Simulation summary

Calculations on NiSi2 grown by thermal ALD on Si-terminated NiSi2(111) with the pulse sequence (EtCp)2Ni → SiH2I2 (doses: 10 Pa for 2 s then 100 Pa for 10 s, with 5 s purges) with a mean-field microkinetic model on optB88-vdW//rev-vdW-DF2 (worse than guessing on published processes) (remark: this model missed its lab check; growth from the precursor alone may be false; the model has no sink for the precursor's carbon, so any that stays limits growth; saturation is unsure, as dense layers rebuild the surface; unlimited, CVD-like growth from an endless supply of gas, off the film's composition) yield a net GPC (Ni, 200 °C) of 7.1 atoms/nm², a net GPC (Si, 200 °C) of 0.00 atoms/nm², a net GPC (Ni, 400 °C) of 2000 atoms/nm² and a net GPC (Si, 400 °C) of 0.84 atoms/nm². With a mean-field microkinetic model on optB88-vdW//rev-vdW-DF2 (worse than guessing on published processes), we obtain for thermal ALD of Ni on Ni(111) from Ni(EtCp)2, then (CH3)2NNH2 (doses: 10 Pa for 2 s then 100 Pa for 10 s, with 5 s purges) (remark: this model missed its lab check; the model has no sink for the precursor's carbon, so any that stays limits growth; no growth of Ni, with solid C favoured; that may be false, as this functional puts deposition too far uphill) a net GPC (Ni, 100 °C) of 0.00 atoms/nm², a net GPC (Ni, 200 °C) of 0.00 atoms/nm², a net GPC (Ni, 300 °C) of 0.00 atoms/nm² and a net GPC (Ni, 400 °C) of 0.00 atoms/nm².